Computed values

We ran r2SCAN on La$_2$Co$_{15}$Ni$_2$ (space group #166) and found that its modulus of elasticity in shear is 38 GPa and its tensile modulus is 104 GPa.
When CoSbO$_2$(PO$_4$) (space group #14) is calculated with r2SCAN+U+rVV10, the ΔE$_f$ is -1.87 eV atom⁻¹.
When Fe$_3$AsO$_6$ (space group #8) is calculated with r2SCAN+U, the density is 3.74 g/cm3 and the E$_{compound}$ − E$_{competing}$ phases is 196 meV/atom.
When CaB$_2$TeO$_6$ (space group #2) is calculated with r2SCAN, the density is 3.75 g/cm3, the E$_{compound}$ − E$_{competing}$ phases is 61 meV/atom and the cohesive energy is 5.70 eV atom⁻¹.
When ZrTiVMn$_3$ (space group #186) is calculated with r2SCAN, the bulk modulus B is 67 GPa.
We ran r2SCAN on LiNbFe2P2 (space group Pmma) and found that its calculated band gap is 0.00 eV.
We ran a learned potential, on a structure that the potential relaxed and DFT didn't on Bi$_2$ZrO$_5$ (space group #60) and found that its V$_{MLIP}$ (MLIP-relaxed geometry, not DFT-relaxed) is 15.74 Å3/atom, its MLIP formation energy (MLIP-relaxed structure, no DFT relaxation) is -2.099 eV atom⁻¹ and its MLIP energy above competing phases (MLIP-relaxed structure, no DFT relaxation) is 68 meV/atom.
We ran r2SCAN+rVV10 on TiSn$_2$As$_4$ (space group #156) and found that its ΔE$_f$ is -0.30 eV atom⁻¹.
We ran r2SCAN+rVV10 on NbMn$_2$(107) (space group #139) and found that its E$_{vac}$ − E$_F$ is 4.05 eV.
When Cu$_2$TaNiS$_4$ (space group #111) (double counting: fixed, bands: pbesol, kelvin: 600) is calculated with PBEsol+DMFT at 600 K with no U on the anions and a fixed double counting, the proportion of states on the magnetic ions at the poorer edge of the DMFT band gap, defined as 0 if the gap is absent or set by a broad band is 24 %.
When FeRhAl2 (space group I4/mmm) (double counting: fixed, bands: r2scan, kelvin: 600) is calculated with r2SCAN+DMFT at 600 K with a fixed double counting, paramagnetic, the DMFT bandgap E$_g$ in the PM phase is 0.0 eV, the max. long-lived local moment m$_z$ (DMFT, PM phase) is 0.60 Bohr magnetons and the largest instantaneous local magnetic moment along one axis from DMFT is 1.67 Bohr magnetons.
When Cu$_3$AsO$_4$ (space group #121) is calculated with HSE06, the calculated band gap is 0.43 eV.
We ran r2SCAN on InTa$_2$N$_2$ (space group #164) and found that its ΔE$_f$ is -0.74 eV atom⁻¹.
When Hf$_2$GeO$_2$ (space group #2) is calculated with r2SCAN, the ΔE$_f$ is -2.51 eV atom⁻¹.
When CuFe(BO$_3$)$_2$ (space group #148) is calculated with r2SCAN+U, the ΔE$_f$ is -1.87 eV atom⁻¹.
We ran r2SCAN on Ba3RhAs3 (space group C2/m) and found that its magnetic moment is 0.00 μB per atom.
When Pd7B3 (space group P63mc) is calculated with r2SCAN+DMFT at 600 K with a fixed double counting, paramagnetic, the DMFT bandgap E$_g$ in the PM phase is 0.0 eV, the effective mass enhancement from dynamical mean-field theory is 1.03, the DMFT electronic specific heat coefficient per formula unit is 7.1 mJ/(mol K²), the largest instantaneous local magnetic moment along one axis from DMFT is 0.78 Bohr magnetons and the max. long-lived local moment m$_z$ (DMFT, PM phase) is 0.02 Bohr magnetons.
When NiPd$_4$Au$_6$ (space group #12) is calculated with PBEsol, the ΔE$_f$ is -0.05 eV atom⁻¹.
When AlMo$_3$O$_6$ (space group #148) is calculated with r2SCAN+U, the maximum atomic magnetic moment μ$_{max}$ is 1.73 Bohr magnetons, the saturation magnetization is 0.00 T and the magnetic energy difference ΔE = E$_{other}$ − E$_{FM}$ (lowest-energy other order) is -317 meV per magnetic atom.
We ran r2SCAN on CrHfF$_6$ (space group #139) and found that its magnetic moment is 0.00 μB per atom.
When NaScGeS$_4$ (space group #62) is calculated with r2SCAN+rVV10, the ΔE$_f$ is -1.33 eV atom⁻¹.
We ran r2SCAN+rVV10 on AgRuO(PO4) (space group P212121) and found that its ΔE$_f$ is -1.55 eV atom⁻¹.
When V$_2$ZnSn$_2$ (space group #38) is calculated with r2SCAN, the maximum atomic magnetic moment μ$_{max}$ is 2.41 Bohr magnetons, the saturation magnetization is 0.00 T, the absolute spin polarisation at the Fermi level is 0.00 % and the magnetic energy difference ΔE = E$_{other}$ − E$_{FM}$ (lowest-energy other order) is -247 meV per magnetic atom.
We ran r2SCAN+rVV10 on MnGeS$_3$ (space group #11) and found that its density is 3.79 g/cm3, its E$_{compound}$ − E$_{competing}$ phases is 96 meV/atom, its cohesive energy is 3.95 eV atom⁻¹ and its N(E$_F$) is 0.15 per eV per atom.
When MnRuCuAl2 (space group I4mm) is calculated with r2SCAN, the density is 6.73 g/cm3, the E$_{compound}$ − E$_{competing}$ phases is 61 meV/atom, the cohesive energy is 4.56 eV atom⁻¹ and the N(E$_F$) is 0.46 per eV per atom.
When BiSc$_3$Te$_6$ (space group #2) is calculated with a learned potential, on a structure that the potential relaxed and DFT didn't, the V$_{MLIP}$ (MLIP-relaxed geometry, not DFT-relaxed) is 30.88 Å3/atom, the MLIP formation energy (MLIP-relaxed structure, no DFT relaxation) is -1.073 eV atom⁻¹ and the MLIP energy above competing phases (MLIP-relaxed structure, no DFT relaxation) is 33 meV/atom.
When ZnW$_2$O$_5$ (space group #156) is calculated with r2SCAN, the ΔE$_f$ is -1.99 eV atom⁻¹.
We ran r2SCAN on MgPtMoO$_6$ (space group #182) and found that its density is 6.59 g/cm3, its E$_{compound}$ − E$_{competing}$ phases is 199 meV/atom and its cohesive energy is 5.01 eV atom⁻¹.
When Zr$_2$Mn$_3$Al (space group #166) is calculated with r2SCAN, the maximum atomic magnetic moment μ$_{max}$ is 3.43 Bohr magnetons, the saturation magnetization is 0.00 T, the absolute spin polarisation at the Fermi level is 0.00 % and the magnetic energy difference ΔE = E$_{other}$ − E$_{FM}$ (lowest-energy other order) is -79 meV per magnetic atom.
We ran r2SCAN+U on Cd$_3$Fe$_9$O$_{16}$ (space group #6) and found that its maximum atomic magnetic moment μ$_{max}$ is 4.00 Bohr magnetons, its saturation magnetization is 0.00 T and its magnetic energy difference ΔE = E$_{other}$ − E$_{FM}$ (lowest-energy other order) is -69 meV per magnetic atom.
When Zr$_2$SbO$_6$ (space group #9) is calculated with HSE06, the calculated smallest valence-to-conduction band separation at the same k-point is 3.13 eV and the calculated electronic band gap E$_g$ with SOC included is 3.13 eV.
We ran r2SCAN on FeIn$_2$Si (space group #4) and found that its maximum atomic magnetic moment μ$_{max}$ is 2.05 Bohr magnetons, its saturation magnetization is 0.00 T, its absolute spin polarisation at the Fermi level is 0.00 % and its magnetic energy difference ΔE = E$_{other}$ − E$_{FM}$ (lowest-energy other order) is -6 meV per magnetic atom.